Simulation summary

1. HfTe2, V_Te (q = 0) in a sheet, hafnium-rich, 36 atoms/cell: PBEsol ΔEf 1.20 eV
2. Si3CGe2 (P3m1, #156), Si_C (q = 0), 24-atom simulation cell, with respect to the elemental phases: r²SCAN (remark: doubtful: it includes the strain energy of another functional's geometry) ΔEf -1.78 eV
3. SnGeSi2O8 (Cmm2, #35), Ge_Si (q = 0) (site 1 of 2), 24-atom simulation cell, with respect to the elemental phases: MACE-MPA-0 (machine-learned potential) ΔEf 2.81 eV
4. Ge3Si3N8 (R3), neutral N vacancy (next to 3 Ge), 28-atom cell, from the pure elements: PET-OMat-S (machine-learned potential) ΔEf 2.05 eV
5. zinc-blende AlAs (F-43m, #216), Li_i (q = 0), aluminum-rich, 54 atoms/cell: PET-OMAD-S (machine-learned potential) ΔEf -0.73 eV
6. Be2Ir4GaAl (R-3m), neutral Ir vacancy (next to 1 Al, 4 Be and 3 Ga), 32-atom cell, from the pure elements: PBEsol ΔEf 2.00 eV
7. MgZnO2 (P3m1, #156), F_i (q = 0), 36-atom simulation cell, with respect to the elemental phases: PBEsol ΔEf -0.48 eV
8. Pt2SSe3 (P3m1), neutral Se-on-S antisite, 24-atom cell, from the pure elements: PBE+D3(BJ) ΔEf 0.07 eV
9. TiSi (Cmmm), neutral Si vacancy, under +0.8% of biaxial strain in the (010) plane, 32-atom cell, Si-rich: PET-OMat-S (machine-learned potential) ΔEf 1.82 eV
10. SnSiO4 (P-421m), neutral Sn-on-Si antisite, 24-atom cell, from the pure elements: SCAN (remark: doubtful: it includes the strain energy of another functional's geometry) ΔEf 3.33 eV
11. Al3PAs2 (Cc), neutral P vacancy, 36-atom cell, from the pure elements: MACE-MPA-0 (machine-learned potential) ΔEf 3.62 eV
12. ScNbB2 (Pmn2_1, #31), V_Nb (q = 0), 32-atom simulation cell, with respect to the elemental phases: PBE ΔEf 4.33 eV